Calculated properties

AlTi$_{2}$Hf$_{2}$N$_{3}$ (space group P6$_{3}$/mmc, no. 194) (-1% (0001) biaxial strain) was studied in PBE, where its density of states within about 0.4 eV of the Fermi level equals 0.278 states/eV per atom, its energy relative to the unstrained cell equals 3.089 meV/atom and its mean in-plane stress, positive in tension equals -3.974 GPa. Within LDA, Al$_{4}$Cu$_{15}$ (space group P4/mmm, no. 123) (+1.5% (001) biaxial strain) is found to have a density of states within about 0.4 eV of the Fermi level of 0.301 states/eV per atom, an energy relative to the unstrained cell of 2.528 meV/atom and a mean in-plane stress, positive in tension of 2.146 GPa. Within LDA, V$_{2}$W$_{2}$SeTe$_{7}$ (space group Pm, no. 6) is found to have a density of states within about 0.4 eV of the Fermi level of 0.472 states/eV per atom. Within r2SCAN, ordered W$_{0.375}$Mo$_{0.625}$N (space group P$\bar{6}$m2, no. 187) (at 5 GPa) is found to have a density of states within about 0.4 eV of the Fermi level of 0.356 states/eV per atom. WMo3Te8 (space group Pm) was studied in r2SCAN+rVV10, where its density of states within about 0.4 eV of the Fermi level equals 0.305 states/eV per atom. AlMn$_{7}$Sc$_{4}$ (space group P$\bar{3}$m1, no. 164) was studied in LDA, where its density of states within about 0.4 eV of the Fermi level equals 1.135 states/eV per atom. WMo$_{2}$NbSe$_{8}$ (space group Pmm2, no. 25) was studied in optB88-vdW, where its density of states within about 0.4 eV of the Fermi level equals 0.331 states/eV per atom. Within LDA, Pu2C3-type yttrium sesquicarbide is found to have a density of states within about 0.4 eV of the Fermi level of 0.352 states/eV per atom. WSe$_{3}$ (tungsten triselenide) (space group P6/mmm, no. 191) was studied in GFN1-xTB (tight binding), where its density of states within about 0.4 eV of the Fermi level equals 0.520 states/eV per atom. Within PBE, Sr$_{5}$Si$_{3}$ (space group I4/mcm, no. 140) (remark: doubtful) is found to have a density of states within about 0.4 eV of the Fermi level of 0.486 states/eV per atom. AlTi$_{2}$N$_{3}$ (space group P6$_{3}$mc, no. 186) (lattice fixed to that of In$_{2}$AlN$_{3}$) was studied in optB88-vdW, where its density of states within about 0.4 eV of the Fermi level equals 0.606 states/eV per atom. MoNbO$_{4}$ (space group C2/m, no. 12) (ε$_{biax}$ = +2.4% in the (010) plane, all other strains zero) was studied in LDA, where its density of states within about 0.4 eV of the Fermi level equals 0.290 states/eV per atom.